r2SCAN+D4 run on AlCu2InTe4 [I-4, No. 82], (100) facet, 6.1 Å thick layer finished: electron affinity (EA) = 4.01 eV
HLE16 run on ordered Hg0.5Zn0.5Se [I-42d, No. 122], (110) facet, 8.3 Å thick layer finished: electron affinity (EA) = 5.24 eV